AlGa₃P₂Sb₂ [P3m1] by rMS-RPBEl (remark: doubtful: it includes the strain energy of another functional's geometry) => ΔE_f -0.19 eV/atom